Computed values

r²SCAN run on BaSiTeO6 (P312, trigonal) finished: volume = 14.0 Å³ per atom
r²SCAN run on MoTi5N6 (C2/m, monoclinic) finished: volume = 9.6 Å³ per atom